Simulation summary

crystal & symmetry & case & functional & A_iso(¹³C) [MHz] & ¹³C anisotropic hyperfine parameter b (A∥ = a + 2b) [MHz] & spin-up minus spin-down electron count in the atom's Voronoi cell [electrons] \\
\hline
diamond (carbon) & - & Au on a lattice site (Au_C), charge +1, spin 1, about C3v symmetry, nucleus: C with 4 C at 1.52 to 1.55 Å, 3.94 Å from the atom with the most spin, mean of 6 alike & PBEsol on HSE06 geometries & 15.4 & 2.19 & 0.034 \\
4H-SiC & P63mc & C on Si's site next to Mg on Si's site, 4H polytype, charge +1, spin 3/2, on the hexagonal site of Si and the quasi-cubic site of Si, about Cs symmetry, nucleus: C with 3 Si at 1.86 Å and 1 Mg at 2.24 Å, 5.23 Å from the atom with the most spin & PBEsol on HSE06 geometries & 9.80 & 8.63 & 0.295 \\